adsorbate-free monoclinic ZrO₂(001) surface, ordered monolayer of the thiol C10H5F17S (R-SH → RS* + H*, R = 1H,1H,2H,2H-perfluorodecyl, H* on a surface anion), packing density 2.48 molecules/nm², 2 per supercell | rev-vdW-DF2 (remark: this kind of calculation missed its lab check; includes a rearrangement of the surface) | z_max(molecules) − z_max(uncoated surface), excluding H atoms: 10.2 angstrom
unfunctionalized AlN(101̄0), ordered monolayer of the phosphonic acid C18H39O3P (R-PO(OH)2 → RPO3H* + H*, R = octadecyl, H* on a surface anion), packing density 4.32 molecules/nm², 2 per supercell | rev-vdW-DF2 (remark: this kind of calculation missed its lab check; protons moved, so the layer isn't quite the equation's product; the molecules pull a cation off the surface, and may etch it) | z_max(molecules) − z_max(uncoated surface), excluding H atoms: 20.2 angstrom
bare wurtzite ZnO(101̄0), ordered monolayer of the alcohol C18H38O (R-OH → RO* + H*, R = octadecyl, H* on a surface anion), packing density 4.47 molecules/nm², 3 per supercell | rev-vdW-DF2 (remark: this kind of calculation missed its lab check; protons moved, so the layer isn't quite the equation's product) | z_max(molecules) − z_max(uncoated surface), excluding H atoms: 18.8 angstrom
uncoated rutile-phase TiO₂(110), ordered monolayer of the phosphonic acid C6H6F9O3P (R-PO(OH)2 → RPO3H* + H*, R = 1H,1H,2H,2H-perfluorohexyl, H* on a surface anion), packing density 3.49 molecules/nm², 2 per supercell | rev-vdW-DF2 (remark: this kind of calculation missed its lab check; sensitive to the slab's thickness; protons moved, so the layer isn't quite the equation's product) | z_max(molecules) − z_max(uncoated surface), excluding H atoms: 10.2 angstrom